{"formula": "Cu2MgSiS4", "sg": "Pmn21", "xc": "HSE06 with spin-orbit coupling where it matters, at 300 K", "density-of-states mass of the holes in HSE06 [mₑ]": 1.34}
{"formula": "HfScNaO4", "sg": "Pmc21, No. 26", "xc": "HSE06 hybrid DFT", "calculated least direct gap [eV]": 5.83}
{"formula": "Ag2PtSe", "sg": "Cmcm, No. 63", "xc": "RPBE", "remark": "on (010)", "double layer's capacitance in RPBE [μF/cm²]": 9.4, "potential of zero charge in RPBE [V]": -0.42}
{"formula": "RhY3", "sg": "Pnma, No. 62", "xc": "r2SCAN meta-GGA", "volume [Å³/atom]": 27.3}
{"formula": "Ni9Sr2Ge(0 1 0) surface", "sg": "Cmmm, No. 65", "xc": "r2SCAN meta-GGA", "surface energy [J/m2]": 1.37}
{"formula": "La5CuBi3", "sg": "P63/mcm", "case": "(11-20) surface", "xc": "DFT (PBEsol)", "surface energy [J/m2]": 0.89}
{"formula": "AlAgMg2(0 0 1) surface", "sg": "Cmcm, No. 63", "xc": "r2SCAN meta-GGA", "remark": "on (001), nearest to Ag and Mg", "barrier to splitting gaseous H2 in r2SCAN [eV]": 0.697, "transition-state energy for splitting H2 in r2SCAN [eV]": 0.70}
{"formula": "VUC2", "sg": "R-3m, No. 166", "xc": "r2SCAN meta-GGA", "net moment [μB/atom]": 0.00}